DFT results

Q: What does r²SCAN+rVV10 give for polar orthorhombic (Pca21) ZrO2 with Y on 3.12% of the cation sites and Cl on 1.56% of the anion sites (stress-free, one quasi-random Zr31YO63Cl cell, single domain, axis 1 the long one and 3 along the polarization as counted from fluorite)?
A: The clamped-ion piezoelectric constant e33 is 0.63 C/m², the internal-strain part of the piezoelectric constant e33 is -2.32 C/m² and the clamped-ion elastic constant C33 is 411 GPa.

Q: What does r²SCAN+rVV10 give for HfO2 (polar orthorhombic, No. 29) doped with Al and P on 3.12% and 3.12% of the cation sites respectively (stress-free, one quasi-random Hf30AlPO64 cell, single domain, axis 1 the long one and 3 along the polarization as counted from fluorite) (remark: a more distorted form of the stress-free polar phase is lower)?
A: The clamped-ion piezoelectric constant e33 is 0.55 C/m², the internal-strain part of the piezoelectric constant e33 is -1.99 C/m² and the clamped-ion elastic constant C33 is 455 GPa.

Task: estimate the r²SCAN+rVV10 result for Pca21 La:HfO2 (6.25% La on the cation sublattice, 1.56% compensating V_O on the O sublattice, dopants filling adjacent (001) cation planes in sequence) (stress-free, Hf30La2O63 cell, single domain, axis 1 the long one and 3 along the polarization as counted from fluorite).
Answer: clamped-ion piezoelectric constant e33 0.58 C/m², internal-strain part of the piezoelectric constant e33 -2.11 C/m² and clamped-ion elastic constant C33 428 GPa

Q: What does r²SCAN+rVV10 give for HfO2 (polar orthorhombic, No. 29) doped with Mg and Mo on 3.12% and 3.12% of the cation sites respectively (stress-free, one quasi-random Hf30MgMoO64 cell, single domain, axis 1 the long one and 3 along the polarization as counted from fluorite)?
A: The clamped-ion piezoelectric constant e33 is 0.62 C/m², the internal-strain part of the piezoelectric constant e33 is -2.09 C/m² and the clamped-ion elastic constant C33 is 453 GPa.

Q: What does r²SCAN+rVV10 give for polar orthorhombic (Pca21) ZrO2 with Al on 6.25% of the cation sites and Cl on 3.12% of the anion sites (stress-free, one quasi-random Zr30Al2O62Cl2 cell, single domain, axis 1 the long one and 3 along the polarization as counted from fluorite)?
A: The clamped-ion piezoelectric constant e33 is 0.56 C/m², the internal-strain part of the piezoelectric constant e33 is -2.55 C/m² and the clamped-ion elastic constant C33 is 419 GPa.

Task: estimate the r²SCAN+rVV10 result for polar orthorhombic (Pca21) ZrO2 with Y on 6.25% of the cation sites and H on 3.12% of the anion sites (stress-free, one quasi-random Zr30Y2O62H2 cell, single domain, axis 1 the long one and 3 along the polarization as counted from fluorite).
Answer: clamped-ion piezoelectric constant e33 0.62 C/m², internal-strain part of the piezoelectric constant e33 -2.17 C/m² and clamped-ion elastic constant C33 412 GPa